Computed values

Formula, Symmetry, Case, Functional, Remark, Result
GaSb, F-43m, "recoiling Ga atom, bonded to 4 Sb, 144-atom cell at 0 K, kicked about 3° off [-1-1-1], 68° from pointing at a bonded neighbour, on a line that passes 2.3 Å from the Sb atom 4.5 Å ahead, one trajectory after a recoil of 6.31 eV", r²SCAN molecular dynamics, -, "number of surviving Ga vacancies 1; number of surviving Sb vacancies 0.00; number of surviving interstitials, off-site atoms and antisites 1; number of same-species replacements 0.00; final displacement of the primary knock-on atom 5.2 Å"
hexagonal gallium mononitride (GaN), "P6₃mc, No. 186", "primary knock-on gallium atom, wurtzite structure, bonded to 4 N, 192-atom cell at 0 K, kicked about 3° off [000-1], 69° from pointing at a bonded neighbour, on a line that passes 0.2 Å from the N atom 3.2 Å ahead, one trajectory after a recoil of 51.4 eV", r²SCAN molecular dynamics, an atom ends near the limit at which its site counts as vacant, number of surviving Ga vacancies 0.00; number of surviving N vacancies 1